| compound | space group | theory | result |
|---|---|---|---|
| BaSrRuO₄ (barium strontium ruthenium oxide) | #107 | r2SCAN meta-GGA | Bader volume averaged over Ba sites 22.0 Å^3; Bader volume averaged over Sr sites 16.8 Å^3; Bader volume averaged over Ru sites 10.4 Å^3; Bader volume averaged over O sites 13.1 Å^3 |
| Sc₃ZrC₂S₂ | #156 | r2SCAN meta-GGA | bulk modulus K 143 GPa |
| FrK₂Sc(PO₄)₂ | #164 | r2SCAN meta-GGA | m* of holes parallel to the (001) plane 4.9 mₑ; hole eff. mass (c direction) 2.8 mₑ |
| CaMnInBr5 | C2/c | r²SCAN+U+rVV10 | mean energy of the filled bromine 4p states measured from the valence band edge -2.16 eV |